formula; space group; method; formation energy from the elements [eV/atom]
tetragonal Pd6MnNb; #123; DFT (r2SCAN); -0.45
hexagonal AgLaCaF6; #174; DFT (r2SCAN); -3.66
hexagonal SnKAs; #186; HSE06+D3; -0.47
AgCd2InSe4; I-42m; DFT (r2SCAN); -0.65